Computed values

ZrSiO4 (I41/amd), point defect Ta_i by DD-RSH-CAM (remark: this charge state isn't settled) → nearest-neighbour distance dNN of Ta (neighbour: O), charge -2 2.17 Å, nearest-neighbour distance dNN of Ta (neighbour: O), charge -3 2.17 Å, nearest-neighbour distance dNN of Ta (neighbour: O), charge -5 2.20 Å
unmodified rhodium (111), ordered monolayer of the alkyne C12H5F17 (R-C≡CH → RCC* + ½ H2, R = 1H,1H,2H,2H-perfluorodecyl), 2.3 molecules per square nanometre, with 1 in the computational cell by rev-vdW-DF2 (remark: this kind of calculation missed its lab check; such tilts were far too large) → tail tilt angle θ from the surface normal 55 degrees
fluorinated α-Al2O3(0001), θ(F) = 10.2 nm⁻², ligand transfer F* + TiCl4 → Cl* + TiFCl3, which hands Cl to a top Al atom (originally bonded to 2 O and 2 F; already with 2 Cl in place of as many F), periodic surface cell, 1.37 nm² in area by r2SCAN+rVV10 (remark: not checked against measurements; the starting surface has a lower form) → adsorption energy before reaction (negative if bound) -0.85 eV
In-Ga-Zn oxide (amorphous, 2:1:3 metal atomic ratio), Zn atom (bonded to 4 O; 2.80 Å from the defect) at interstitial H (charge -1; as H on metal; nearest metals Zn at 1.6 Å, Zn at 1.7 Å, Zn at 2.8 Å, Zn at 2.8 Å and Ga at 3.0 Å) by LAK on r2SCAN geometries (remark: such values missed their lab check; a learned potential made the glass; usually not the lowest form at this charge) → zinc-67 quadrupolar coupling C_Q 24.3 MHz
gas-phase formation of InHCl2 and SiCl(CH3)3 from InCl3 and SiH(CH3)3 via ligand exchange by ωB97X-D3(BJ) → d(In–H) of the new bond in the first product 1.69 Å, Mayer bond index for the In-H bond formed in the first product 0.95, Hirshfeld partial charge on the In atom of the first product 0.62 e, r_Si–Cl (new bond in product 2) 2.08 Å, Mayer's bond order for the new silicon-chlorine bond in the second-listed product 1.09, Hirshfeld charge of the silicon atom in the second product 0.39 e
GaAs, point defect Ta_Ga, defect charge +1, spin moment 1 μB, 1×10²⁰ defects per cm³, phonon-electron scattering not included by r2SCAN + T-matrix and Boltzmann transport (remark: this method missed its lab check on dopants that give free carriers; the defect's scattering is probably a little low; leaves out scattering by the defect's spin or reorientation; the force constants are rough; sensitive to a small gap between the defect's levels) → average inverse phonon lifetime due to defects at 0.5 THz 0.19 ns⁻¹, average inverse phonon lifetime due to defects at 1 THz 5.7 ns⁻¹, average inverse phonon lifetime due to defects at 1.5 THz 80 ns⁻¹, average inverse phonon lifetime due to defects at 2 THz 110 ns⁻¹, average inverse phonon lifetime due to defects at 3 THz 53 ns⁻¹, average inverse phonon lifetime due to defects at 4 THz 24 ns⁻¹
In-Ga-Zn oxide (amorphous, 1:3:6 metal atomic ratio), O atom (neighbours Zn at 1.93 Å (which has 4 O), Zn at 1.97 Å (4 O), Zn at 1.98 Å (3 O), Zn at 2.01 Å (3 O); 1.94 Å from the defect) at an O vacancy with one H 4.2 Å away (charge -1; as H on metal; the missing O was bonded to 1 Ga and 3 Zn; the metals nearest to the vacant site are Zn at 1.4 Å, Zn at 1.4 Å, Zn at 1.6 Å, Zn at 3.4 Å and Zn at 3.4 Å) by HSE06 ΔSCF on r2SCAN geometries (remark: not checked against measurements; a learned potential made the glass; metals trap two of the electrons, and in HSE06 such forms are almost never as stable as charge +1; without the cell's charged background, about 0.2 eV higher per unit of positive charge) → core-electron binding energy shift ΔCEBE of O 1s from the O mean in the defect-free film -1.17 eV
a-In-Ga-O (cation ratio In:Ga = 1:2), Ga atom (bonded to 4 O; 2.63 Å from the defect) at an O vacancy (charge 0; the missing O was bonded to 3 Ga; nearest metals Ga at 1.5 Å, Ga at 1.6 Å, Ga at 2.6 Å, In at 3.1 Å and Ga at 3.4 Å) by HSE06 on r2SCAN geometries (remark: such values missed their lab check; a learned potential made the glass) → ⁷¹Ga quadrupolar coupling constant C_Q 17.3 MHz